{"formula": "AlN", "case": "Ge-C pair (Ge_Al–C_N), charge +1, Cs symmetry, atom: the defect's C, with 1 Ge and 3 Al as neighbours", "xc": "PBEsol at r²SCAN's lattice", "highest single-atom vibrational wavenumber with all other atoms frozen [cm⁻¹]": 750}